Crystal  System  Method  Remark  Result
oxidative addition Pt(CH3)2(g) + HCl(g) → PtH(CH3)2Cl(g)  -  r2SCAN-D4 on a saddle from the learned potential OrbMol-v2  not checked against measurements; DFT didn't confirm this saddle  ΔE_el(separated reactants → TS) for step 2 of 2 on the singlet potential energy surface -64.3 kJ mol⁻¹
the reaction CH3CHCH3* → CH3CCH3* + H* on Si-terminated C49-TiSi2(021) (axes a < c < b)  -  rev-vdW-DF2  this method missed its lab check; the saddle has no imaginary mode on a rigid slab  forward barrier E_a,fwd, referenced to the adsorbed reactant 1.04 eV
initially bare AlN(10-10), after adsorbing 4.3 HCl per nm²  0.93 nm² cell  RPBE//r2SCAN+rVV10  -  vacuum level shift relative to the unmodified surface, referenced to the electrostatic potential deep in the slab 1.67 eV
fluorine substituting for oxygen in amorphous Ga2O3  at an O site originally bonded to Ga at 1.83 Å, Ga at 1.91 Å, Ga at 1.92 Å, Fermi level at the conduction band minimum, against ½F2 and ½O2  DD-PBE0  a learned potential made the glass; not checked against measurements; one site in one model; the ion has left its site, so it's more like an interstitial near a neutral vacancy  E_form, charge state -1 -0.03 eV